Task: estimate the r2SCAN+rVV10 result for FeSnPb2O6 (iron tin lead oxide) (R3, No. 146).
Answer: atomic volume 15.3 Å³ per atom

Task: estimate the HSE06 result for the (110) surface of VNiGa (I4mm) (7.5 Å film).
Answer: theoretical bandgap energy 0.00 eV

Q: What does PBEsol give for a neutral Zn-on-Ba antisite in Ba2ZnUO6 (Fm-3m) (30-atom cell, from the pure elements)?
A: The defect formation energy is 4.82 eV.

Q: What does HSE06 give for the neutral Ga_Cu defect in CaPtCuGa2 intermetallic (I-4m2, No. 119) (25-atom supercell, referenced to the pure elements) (remark: doubtful: it includes the strain energy of another functional's geometry)?
A: The defect formation energy is -0.21 eV.